First-principles data

Compound; Space group; Case; Theory; Remark; Result; experimental value
CdHgTe2; P3m1; (11-20) surface, 6.9 Å film; PBE; -; CBM depth below vacuum 3.7 eV; -
BN; Fmm2; freestanding sheet, 1 layer; revPBE; -; CBM depth below vacuum 1.1 eV; BN (cubic, F-43m): electron affinity -0.3 eV
2H-CuInO2; P63/mmc; neutral Li interstitial, 32-atom cell, from the pure elements; PBE+D3; doubtful: it includes the strain energy of another functional's geometry; E_form -0.7 eV; -
GaSc2BN4; Aem2; -; PBE; -; "density ρ 4.306 g cm⁻³; mean NN distance 1.777 Å; lattice constant a 8.532 Å; b-axis length 6.364 Å; cell length c 6.434 Å; mean interatomic distance between scandium and its 4 nearest neighbouring atoms 2.244 Å"; -
PtNiGe2 (platinum nickel germanide); -; (010)-cut slab, about 11 Å thick (on the ordered crystal's own axes), with Al for the outermost Ge; PBEsol; -; E_vac − E_F 4.2 eV; -
Na-In compound NaIn2; P6/mmm; -; PBE; -; "density of electronic states g(E) within roughly 0.2 eV on either side of the Fermi level 0.471 states/eV per atom; Fermi-surface average of v_F 8.703 10⁵ m/s"; -
NiO8ICl; R3; freestanding sheet, 2 layers; LDA; -; highest spin magnetic moment among all atomic sites 1.529 μB; -
InGaAsSb (11-20) surface; R3m; 8.8 Å film; PBEsol+D3(BJ); -; ionization potential 4.8 eV; -
Heusler Co2MnGa; Fm-3m; -; SevenNet-0 (machine-learned potential); -; mean atomic volume 12 Å3/atom; -
stage-2 lithiated graphite (LiC12); -; freestanding sheet, 2 layers; LDA; -; cleavage energy 0.2 J/m2; -
PbCdHgZn3Se6; Cm; -; PET-MAD-S 1.6 (machine-learned potential); -; B_0 43 GPa; -
In3GaAl4O12 (indium gallium aluminum oxide); R3; -; AM05; doubtful: it includes the strain energy of another functional's geometry; formation energy referenced to the R3c phases of GaAlO3 and InAlO3 14.76 meV atom⁻¹; -
Ba3GeO5; I4/mcm; -; HSE06@PBE; -; calculated band gap E_g 4.4 eV; -
aragonite-type SrCO3 (001) surface; -; 17.0 Å film; PBE; -; ionization potential 4.5 eV; -
SiGe3; P3m1; under -0.75% of biaxial strain in the (0001) plane; PBE+rVV10L; -; "calculated widest gap in the density of states around E_F 0.234 eV; calculated E_LUMO − E_HOMO 0.234 eV"; -
Hf4C3N; Pm-3m; selenium-on-carbon substitution (Se_C), 1 in 12; PET-OMat-S (machine-learned potential); -; substitution energy 2.3 eV; -
ScInN2; R-3m; neutral N vacancy, 28-atom cell; PBEsol; doubtful; "total spin moment m_s of the cell 0.243 μB; highest spin magnetic moment among all atomic sites 0.010 μB"; -
Ta2WMoS8; Pmm2; neutral S vacancy (site 2 of 4), 24-atom cell, from the pure elements; PBE+D3(BJ); -; E_form 3.1 eV; -
HfZrTiN3; Imm2; -; PBE; -; heat of formation -1.7 eV per atom; -
Ge2TeSSe2; -; freestanding sheet; r²SCAN; doubtful; mixing energy relative to isostructural GeSSe and GeTeSe sheets 20.68 meV atom⁻¹; -
Ti-Cu-Al compound TiCuAl4; I4/mmm; lead-on-aluminum substitution (Pb_Al), 1 in 16; PET-OMAD-S (machine-learned potential); -; substitution energy 0.0 eV; -
TiCoSi (titanium cobalt silicide); P-62m; (10-10) slab, 20.9 Å film; LDA; -; E_vac − E_F 4.0 eV; -
γ-TiCu (001) surface; P4/nmm; 11.7 Å film; rev-vdW-DF2; -; E_vac − E_F 3.8 eV; -
Al3P2As (11-20) surface; P3m1; 9.8 Å film; PBE+D3; -; ionization potential 5.4 eV; -